Simulation summary

Crystal; System; Method; Remark; log10 of the fractional coverage of physisorbed or chemisorbed intact molecules in equilibrium with the gas at 250 °C, not counting reactions
Mo(110) (clean surface); "triethylaluminium adsorbed on a full inhibitor layer of (dimethylamino)trimethylsilane (bound by SiMe3(NMe2) → SiC5H14N* + ½ H2; 2.0 per nm²), less one molecule per cell,, supercell area 1.54 nm², p_gas = 10 Pa"; transition-state theory on rev-vdW-DF2//r2SCAN+rVV10; "not checked against measurements; with estimated vibrations"; 0.0
amorphous Al2O3 film surface with an areal OH density of 7.2/nm²; benzoic acid adsorbed, supercell area 1.11 nm², p_gas = 10 Pa; transition-state theory on r2SCAN+rVV10; "not checked against measurements; includes a surface proton's move; one patch of a glass that a learned potential made; the slab has a lower form"; 0.0
W(110) (clean surface); "tricarbonyl(cycloheptatriene)molybdenum adsorbed on a full inhibitor layer of aniline (bound by aniline → C6H6N* + ½ H2; 2.0 per nm²), less one molecule per cell,, supercell area 1.48 nm², p_gas = 10 Pa"; transition-state theory on r2SCAN+rVV10; "not checked against measurements; the adsorbed molecule has taken so much charge that it has all but reacted; with estimated vibrations"; 0.0
amorphous SiO2 film surface with an areal OH density of 4.1/nm²; "bis(ethylcyclopentadienyl)ruthenium adsorbed on a full inhibitor layer of butyltrihydroxysilane (bound by Si(nBu)(OH)3 + H* → SiC4H11O2* + H2O; 2.8 per nm²), less one molecule per cell,, supercell area 1.45 nm², p_gas = 10 Pa"; transition-state theory on rev-vdW-DF2//r2SCAN+rVV10; "not checked against measurements; one patch of a glass that a learned potential made; the slab has a lower form; with estimated vibrations"; -5.8
amorphous HfO2 film surface with an areal OH density of 6.7/nm²; "H2O adsorbed on a full inhibitor layer of bis(dimethylamino)dimethylsilane (bound by SiMe2(NMe2)2 + H* → SiC4H12N* + C2H7N; 1.7 per nm²), supercell area 1.19 nm², p_gas = 10 Pa"; transition-state theory on HSE06-D3(BJ)//r2SCAN+rVV10; "r2SCAN+rVV10 missed its lab check on layers' densities and losses; one patch of a glass that a learned potential made"; -6.1
Ru(0001) (clean surface); "RuO4 adsorbed on a full inhibitor layer of trimethylamine (bound by NMe3 → C3H8N* + ½ H2; 3.2 per nm²), supercell area 1.57 nm², p_gas = 10 Pa"; transition-state theory on rev-vdW-DF2//r2SCAN+rVV10; "not checked against measurements; with estimated vibrations"; 0.0
OH/NH-covered β-Si3N4(0001), with 6.0 OH nm⁻² and 6.0 NH nm⁻²; "tricarbonyl(trimethylenemethane)ruthenium adsorbed on a full inhibitor layer of bis(dimethylamino)dimethylsilane (bound by SiMe2(NMe2)2 + H* → SiC4H12N* + C2H7N; 2.0 per nm²), less one molecule per cell,, supercell area 1.50 nm², p_gas = 10 Pa"; transition-state theory on ωB97M-V//r2SCAN+rVV10; "not checked against measurements; the slab has a lower form; with estimated vibrations"; -7.1
clean (100) surface of TiN; "(2,4-dimethylpentadienyl)(ethylcyclopentadienyl)ruthenium adsorbed on a full inhibitor layer of butanal (bound by butanal → C4H7O* + ½ H2; 5.6 per nm²), less one molecule per cell,, supercell area 1.78 nm², p_gas = 10 Pa"; transition-state theory on optB88-vdW//r2SCAN+rVV10; "not checked against measurements; with estimated vibrations"; -6.8